DFT results

Cd₄TeS₃ (I4̄2m), (102) facet; r2SCAN meta-GGA; ionisation energy 6.0 eV